DFT results

Calculations on Ta4Mo5 (I4/mmm) with PET-MAD-S 1.6 (machine-learned potential) yield a lowest optical phonon at the zone centre (negative if imaginary) of 87.79 cm⁻¹.
Calculations on LaYNiCu (Amm2) with MACE-MPA-0 (machine-learned potential) yield a lowest optical phonon at the zone centre (negative if imaginary) of 81.67 cm⁻¹.
With DFT-PBEsol, we obtain for Zr2Pd2AlSb (I-42d) a lowest optical phonon at the zone centre (negative if imaginary) of 108.6 cm⁻¹.
Calculations on Sc5Pt4Ga (P4/mmm) with DFT-PBEsol yield a lowest optical phonon at the zone centre (negative if imaginary) of 45.93 cm⁻¹.